First-principles data

Q: What does r2SCAN give for a near-interface Ge dangling bond backed by three Ge, Al2O3 on Ge(001) (0.7 Å into the Ge from interface 1, the upper (001) face of Ge against Al2O3, total charge 0, reaction: Ge-H + H′2 → Ge-H′ + HH′) (remark: one path at one site in one model; an end point may not be fully relaxed; more than one step, with one saddle converged; the path dips below its start; HSE06 and r2SCAN have different tops; only H's modes are counted; not checked against measurements)?
A: The ΔZPE of the forward barrier for H is -0.051 eV, the zero-point vibrational energy (ZPVE) correction to the forward barrier height, deuterium case is -0.036 eV, the ΔE_ZPE,rev (H) is -0.051 eV, the ΔE_ZPE,rev (D) is -0.036 eV, the zero-point energy correction to the reaction energy, with hydrogen is 0.000 eV and the ZPE correction to the reaction energy (D) is 0.000 eV.